[r2SCAN+rVV10] unsupported 8-cation-layer HfO2 (110) slab cleaved from the monoclinic P21/c phase, biaxially strained by -1.5%, no adsorbates (remark: the same calculation in HSE06 missed its lab check; the k-mesh can miss a band edge): ionisation potential from the bulk valence band maximum averaged over the two faces = 6.31 eV
[HSE06 on r2SCAN+rVV10 geometries] a free-standing (001) film of 6 cation layers cut from tetragonal (P42/nmc) ZrO2, indexed on a 3.6 × 3.6 × 5.2 Å cell, with 1 × (O replaced by 2 F) on each face per 26 Å² cell (remark: not checked against measurements; the film left that phase as it relaxed, and what it became depends on the search; the k-mesh can miss a band edge): ionization energy averaged over both surfaces = 9.08 eV, depth of the conduction band minimum below the vacuum level, averaged over both faces = 3.38 eV, calculated electronic band gap (counting any surface states) = 5.70 eV
[r2SCAN+rVV10] unsupported 6-cation-layer Hf0.5Zr0.5O2 (001) slab cleaved from the monoclinic P21/c phase, alternating planes of hafnium and zirconium, oxygen atoms added as peroxide, 2 on each face per 27 Å² cell (remark: not checked against measurements; the k-mesh can miss a band edge): E_vac − E_VBM at the surface with the higher E_vac = 7.60 eV, ionization energy of the surface with the lower vacuum level = 7.57 eV, E_vac − E_CBM at the surface with the higher vacuum level = 4.36 eV, depth of the conduction band minimum below the lower of the two surface vacuum levels = 4.33 eV, calculated electronic band gap (counting any surface states) = 3.24 eV
[one-shot HSE06 on r2SCAN+rVV10 orbitals and geometries] freestanding anatase (I41/amd) TiO2 (001) slab with 10 cation layers, no adsorbates (remark: not checked against measurements; the k-mesh can miss a band edge): ionization energy averaged over both surfaces = 7.50 eV